Calculated properties

Within r²SCAN+D4, 1T-NbTe2 (no spin) is found to have a ΔH_f of -0.52 eV per atom.
Within a search for surface states (r²SCAN), CuCd2GaSe4 (No. 121) (remark: may differ on a face or cut of like energy) is found to have a theoretical extent of unoccupied surface states into the band gap of 0.00 eV, a theoretical energy by which filled surface states extend into the bandgap of 0.00 eV and a theoretical combined extension of occupied and unoccupied surface states into the gap of 0.00 eV.